| formula | symmetry | case | functional | remark | result |
|---|---|---|---|---|---|
| PbBrI | P3m1 | sheet, 1 layer | PET-OMat-S (machine-learned potential) | doubtful: it includes the strain energy of another functional's geometry | E_form -0.94 eV/atom |
| Sn2SiGe3N8 | Pm | - | r2SCAN | - | average ε∞ 5.195; n∞ (orientational average) 2.279 |